Calculated properties

WMoTe3S, nanosheet | hybrid DFT (HSE06) (remark: doubtful: it includes the strain energy of another functional's geometry) | enthalpy of mixing from the two-dimensional end members WMoS4 and WMoTe4 of the same structure type: 25.78 meV atom⁻¹